Simulation summary

gaseous LuF, name: lutetium monofluoride
functional: binary-encounter-Bethe (BEB) theory on Hartree-Fock orbitals with an ωB97M-V threshold
remark: not checked against measurements; Hartree-Fock's electronic state may differ from DFT's
total electron-impact ionization cross section at 8 eV: 0.285 Å²
total electron-impact ionization cross section at 10 eV: 1.11 Å²
total electron-impact ionization cross section at 12 eV: 1.79 Å²
total electron-impact ionization cross section at 15 eV: 2.54 Å²
total electron-impact ionization cross section at 20 eV: 3.51 Å²
total electron-impact ionization cross section at 30 eV: 4.65 Å²

gaseous IrCp(py), name: (cyclopentadienyl)(pyridine)iridium
functional: binary-encounter-Bethe (BEB) theory on Hartree-Fock orbitals with an ωB97M-V threshold
remark: not checked against measurements; Hartree-Fock's electronic state may differ from DFT's
total electron-impact ionization cross section at 8 eV: 0.125 Å²
total electron-impact ionization cross section at 10 eV: 0.739 Å²
total electron-impact ionization cross section at 12 eV: 2.26 Å²
total electron-impact ionization cross section at 15 eV: 5.20 Å²
total electron-impact ionization cross section at 20 eV: 10.9 Å²
total electron-impact ionization cross section at 30 eV: 19.5 Å²

gaseous Hf(NMe2)(OH), name: (dimethylamido)(hydroxo)hafnium
functional: binary-encounter-Bethe (BEB) theory on Hartree-Fock orbitals with an ωB97M-V threshold
remark: not checked against measurements; Hartree-Fock's electronic state may differ from DFT's
total electron-impact ionization cross section at 8 eV: 0.865 Å²
total electron-impact ionization cross section at 10 eV: 1.94 Å²
total electron-impact ionization cross section at 12 eV: 2.99 Å²
total electron-impact ionization cross section at 15 eV: 4.48 Å²
total electron-impact ionization cross section at 20 eV: 7.32 Å²
total electron-impact ionization cross section at 30 eV: 11.3 Å²

gaseous InCl(NMe2)2, name: chlorobis(dimethylamido)indium
functional: binary-encounter-Bethe (BEB) theory on Hartree-Fock orbitals with an ωB97M-V threshold
remark: not checked against measurements
total electron-impact ionization cross section at 8 eV: 0.00294 Å²
total electron-impact ionization cross section at 10 eV: 0.414 Å²
total electron-impact ionization cross section at 12 eV: 1.05 Å²
total electron-impact ionization cross section at 15 eV: 3.05 Å²
total electron-impact ionization cross section at 20 eV: 7.66 Å²
total electron-impact ionization cross section at 30 eV: 14.5 Å²

gaseous SnEt2, name: diethyltin
functional: binary-encounter-Bethe (BEB) theory on Hartree-Fock orbitals with an ωB97M-V threshold
remark: not checked against measurements
total electron-impact ionization cross section at 8 eV: 0.102 Å²
total electron-impact ionization cross section at 10 eV: 0.893 Å²
total electron-impact ionization cross section at 12 eV: 1.86 Å²
total electron-impact ionization cross section at 15 eV: 3.55 Å²
total electron-impact ionization cross section at 20 eV: 7.23 Å²
total electron-impact ionization cross section at 30 eV: 12.1 Å²

gaseous Rh(allyl)2, name: bis(allyl)rhodium
functional: binary-encounter-Bethe (BEB) theory on Hartree-Fock orbitals with an ωB97M-V threshold
remark: not checked against measurements; its ionization threshold is unsure; Hartree-Fock's electronic state may differ from DFT's
total electron-impact ionization cross section at 8 eV: 0.0868 Å²
total electron-impact ionization cross section at 10 eV: 0.580 Å²
total electron-impact ionization cross section at 12 eV: 1.51 Å²
total electron-impact ionization cross section at 15 eV: 3.57 Å²
total electron-impact ionization cross section at 20 eV: 7.72 Å²
total electron-impact ionization cross section at 30 eV: 13.9 Å²

gaseous Co(tBu-dad), name: (1,4-di-tert-butyl-1,4-diazabutadiene)cobalt
functional: binary-encounter-Bethe (BEB) theory on Hartree-Fock orbitals with an ωB97M-V threshold
remark: not checked against measurements; its ionization threshold is unsure; Hartree-Fock's electronic state may differ from DFT's; a ground state's spin is unsure
total electron-impact ionization cross section at 8 eV: 1.11 Å²
total electron-impact ionization cross section at 10 eV: 2.06 Å²
total electron-impact ionization cross section at 12 eV: 2.95 Å²
total electron-impact ionization cross section at 15 eV: 5.24 Å²
total electron-impact ionization cross section at 20 eV: 11.4 Å²
total electron-impact ionization cross section at 30 eV: 20.8 Å²

gaseous RuI, name: ruthenium monoiodide
functional: binary-encounter-Bethe (BEB) theory on Hartree-Fock orbitals with an ωB97M-V threshold
remark: not checked against measurements; Hartree-Fock's electronic state may differ from DFT's
total electron-impact ionization cross section at 8 eV: 0.000162 Å²
total electron-impact ionization cross section at 10 eV: 0.829 Å²
total electron-impact ionization cross section at 12 eV: 2.32 Å²
total electron-impact ionization cross section at 15 eV: 4.49 Å²
total electron-impact ionization cross section at 20 eV: 7.22 Å²
total electron-impact ionization cross section at 30 eV: 10.1 Å²

gaseous Fe(C4H6), name: (butadiene)iron
functional: binary-encounter-Bethe (BEB) theory on Hartree-Fock orbitals with an ωB97M-V threshold
remark: not checked against measurements; its ionization threshold is unsure; Hartree-Fock's electronic state may differ from DFT's
total electron-impact ionization cross section at 8 eV: 0.313 Å²
total electron-impact ionization cross section at 10 eV: 1.16 Å²
total electron-impact ionization cross section at 12 eV: 1.98 Å²
total electron-impact ionization cross section at 15 eV: 3.32 Å²
total electron-impact ionization cross section at 20 eV: 5.85 Å²
total electron-impact ionization cross section at 30 eV: 9.50 Å²

gaseous ZrCp2Cl, name: chlorobis(cyclopentadienyl)zirconium
functional: binary-encounter-Bethe (BEB) theory on Hartree-Fock orbitals with an ωB97M-V threshold
remark: not checked against measurements; Hartree-Fock's electronic state may differ from DFT's
total electron-impact ionization cross section at 8 eV: 0.392 Å²
total electron-impact ionization cross section at 10 eV: 1.14 Å²
total electron-impact ionization cross section at 12 eV: 2.86 Å²
total electron-impact ionization cross section at 15 eV: 5.99 Å²
total electron-impact ionization cross section at 20 eV: 12.0 Å²
total electron-impact ionization cross section at 30 eV: 20.7 Å²

gaseous ZnMe(NiPr2), name: (diisopropylamido)(methyl)zinc
functional: binary-encounter-Bethe (BEB) theory on Hartree-Fock orbitals with an ωB97M-V threshold
remark: not checked against measurements
total electron-impact ionization cross section at 8 eV: 0.155 Å²
total electron-impact ionization cross section at 10 eV: 0.600 Å²
total electron-impact ionization cross section at 12 eV: 1.19 Å²
total electron-impact ionization cross section at 15 eV: 3.03 Å²
total electron-impact ionization cross section at 20 eV: 8.11 Å²
total electron-impact ionization cross section at 30 eV: 15.7 Å²

gaseous Rh(thd), name: (2,2,6,6-tetramethyl-3,5-heptanedionato)rhodium
functional: binary-encounter-Bethe (BEB) theory on Hartree-Fock orbitals with an ωB97M-V threshold
remark: not checked against measurements; Hartree-Fock's electronic state may differ from DFT's; a ground state's spin is unsure; spin-contaminated
total electron-impact ionization cross section at 8 eV: 0.256 Å²
total electron-impact ionization cross section at 10 eV: 0.868 Å²
total electron-impact ionization cross section at 12 eV: 1.96 Å²
total electron-impact ionization cross section at 15 eV: 4.88 Å²
total electron-impact ionization cross section at 20 eV: 12.2 Å²
total electron-impact ionization cross section at 30 eV: 23.4 Å²

gaseous Rh(NMe2)3, name: tris(dimethylamido)rhodium
functional: binary-encounter-Bethe (BEB) theory on Hartree-Fock orbitals with an ωB97M-V threshold
remark: not checked against measurements; Hartree-Fock's electronic state may differ from DFT's
total electron-impact ionization cross section at 8 eV: 0.287 Å²
total electron-impact ionization cross section at 10 eV: 0.949 Å²
total electron-impact ionization cross section at 12 eV: 2.16 Å²
total electron-impact ionization cross section at 15 eV: 4.49 Å²
total electron-impact ionization cross section at 20 eV: 10.4 Å²
total electron-impact ionization cross section at 30 eV: 19.4 Å²

gaseous SiCpH2, name: (cyclopentadienyl)dihydridosilicon
functional: binary-encounter-Bethe (BEB) theory on Hartree-Fock orbitals with an ωB97M-V threshold
remark: not checked against measurements
total electron-impact ionization cross section at 8 eV: 0.0740 Å²
total electron-impact ionization cross section at 10 eV: 0.590 Å²
total electron-impact ionization cross section at 12 eV: 1.42 Å²
total electron-impact ionization cross section at 15 eV: 3.00 Å²
total electron-impact ionization cross section at 20 eV: 6.19 Å²
total electron-impact ionization cross section at 30 eV: 10.9 Å²

gaseous VCl, name: vanadium monochloride
functional: binary-encounter-Bethe (BEB) theory on Hartree-Fock orbitals with an ωB97M-V threshold
remark: not checked against measurements; its ionization threshold is unsure; Hartree-Fock's electronic state may differ from DFT's
total electron-impact ionization cross section at 8 eV: 0.113 Å²
total electron-impact ionization cross section at 10 eV: 0.549 Å²
total electron-impact ionization cross section at 12 eV: 1.07 Å²
total electron-impact ionization cross section at 15 eV: 2.34 Å²
total electron-impact ionization cross section at 20 eV: 4.14 Å²
total electron-impact ionization cross section at 30 eV: 6.08 Å²

gaseous LaCl, name: lanthanum monochloride
functional: binary-encounter-Bethe (BEB) theory on Hartree-Fock orbitals with an ωB97M-V threshold
remark: not checked against measurements; its ionization threshold is unsure; Hartree-Fock's electronic state may differ from DFT's; a ground state's spin is unsure; spin-contaminated
total electron-impact ionization cross section at 8 eV: 2.25 Å²
total electron-impact ionization cross section at 10 eV: 3.70 Å²
total electron-impact ionization cross section at 12 eV: 4.77 Å²
total electron-impact ionization cross section at 15 eV: 6.67 Å²
total electron-impact ionization cross section at 20 eV: 8.75 Å²
total electron-impact ionization cross section at 30 eV: 10.5 Å²

gaseous FeCp2, name: bis(cyclopentadienyl)iron
functional: binary-encounter-Bethe (BEB) theory on Hartree-Fock orbitals with an ωB97M-V threshold
remark: not checked against measurements; its ionization threshold is unsure; Hartree-Fock's electronic state may differ from DFT's; may be too high, from the shift of the highest orbital
total electron-impact ionization cross section at 8 eV: 1.97 Å²
total electron-impact ionization cross section at 10 eV: 4.55 Å²
total electron-impact ionization cross section at 12 eV: 6.69 Å²
total electron-impact ionization cross section at 15 eV: 9.48 Å²
total electron-impact ionization cross section at 20 eV: 14.8 Å²
total electron-impact ionization cross section at 30 eV: 22.3 Å²

gaseous Ge(vinyl)3, name: trivinylgermanium
functional: binary-encounter-Bethe (BEB) theory on Hartree-Fock orbitals with an ωB97M-V threshold
remark: not checked against measurements
total electron-impact ionization cross section at 8 eV: 0.257 Å²
total electron-impact ionization cross section at 10 eV: 0.676 Å²
total electron-impact ionization cross section at 12 eV: 1.59 Å²
total electron-impact ionization cross section at 15 eV: 3.69 Å²
total electron-impact ionization cross section at 20 eV: 7.45 Å²
total electron-impact ionization cross section at 30 eV: 13.0 Å²

gaseous AlMe(SiMe3), name: methyl(trimethylsilyl)aluminium
functional: binary-encounter-Bethe (BEB) theory on Hartree-Fock orbitals with an ωB97M-V threshold
remark: not checked against measurements
total electron-impact ionization cross section at 8 eV: 0.577 Å²
total electron-impact ionization cross section at 10 eV: 1.31 Å²
total electron-impact ionization cross section at 12 eV: 2.23 Å²
total electron-impact ionization cross section at 15 eV: 4.16 Å²
total electron-impact ionization cross section at 20 eV: 8.76 Å²
total electron-impact ionization cross section at 30 eV: 14.6 Å²

gaseous Nb(O)Me, name: methyloxoniobium
functional: binary-encounter-Bethe (BEB) theory on Hartree-Fock orbitals with an ωB97M-V threshold
remark: not checked against measurements; Hartree-Fock's electronic state may differ from DFT's
total electron-impact ionization cross section at 8 eV: 0.116 Å²
total electron-impact ionization cross section at 10 eV: 0.466 Å²
total electron-impact ionization cross section at 12 eV: 1.00 Å²
total electron-impact ionization cross section at 15 eV: 2.09 Å²
total electron-impact ionization cross section at 20 eV: 4.29 Å²
total electron-impact ionization cross section at 30 eV: 7.01 Å²

gaseous W(NO), name: nitrosyltungsten
functional: binary-encounter-Bethe (BEB) theory on Hartree-Fock orbitals with an ωB97M-V threshold
remark: not checked against measurements; Hartree-Fock's electronic state may differ from DFT's; a ground state's spin is unsure; spin-contaminated
total electron-impact ionization cross section at 8 eV: 0.00545 Å²
total electron-impact ionization cross section at 10 eV: 0.413 Å²
total electron-impact ionization cross section at 12 eV: 1.31 Å²
total electron-impact ionization cross section at 15 eV: 2.57 Å²
total electron-impact ionization cross section at 20 eV: 4.34 Å²
total electron-impact ionization cross section at 30 eV: 6.65 Å²

gaseous B(AsH3), name: (arsine)boron
functional: binary-encounter-Bethe (BEB) theory on Hartree-Fock orbitals with an ωB97M-V threshold
remark: not checked against measurements
total electron-impact ionization cross section at 8 eV: 0.303 Å²
total electron-impact ionization cross section at 10 eV: 0.926 Å²
total electron-impact ionization cross section at 12 eV: 1.70 Å²
total electron-impact ionization cross section at 15 eV: 2.70 Å²
total electron-impact ionization cross section at 20 eV: 4.63 Å²
total electron-impact ionization cross section at 30 eV: 6.84 Å²

gaseous Ti(NMe2), name: (dimethylamido)titanium
functional: binary-encounter-Bethe (BEB) theory on Hartree-Fock orbitals with an ωB97M-V threshold
remark: not checked against measurements; Hartree-Fock's electronic state may differ from DFT's; a ground state's spin is unsure
total electron-impact ionization cross section at 8 eV: 0.879 Å²
total electron-impact ionization cross section at 10 eV: 1.80 Å²
total electron-impact ionization cross section at 12 eV: 2.75 Å²
total electron-impact ionization cross section at 15 eV: 4.19 Å²
total electron-impact ionization cross section at 20 eV: 6.71 Å²
total electron-impact ionization cross section at 30 eV: 9.98 Å²

gaseous AlMe(OiPr), name: isopropoxo(methyl)aluminium
functional: binary-encounter-Bethe (BEB) theory on Hartree-Fock orbitals with an ωB97M-V threshold
remark: not checked against measurements
total electron-impact ionization cross section at 8 eV: 0.203 Å²
total electron-impact ionization cross section at 10 eV: 0.636 Å²
total electron-impact ionization cross section at 12 eV: 1.05 Å²
total electron-impact ionization cross section at 15 eV: 2.37 Å²
total electron-impact ionization cross section at 20 eV: 5.80 Å²
total electron-impact ionization cross section at 30 eV: 10.7 Å²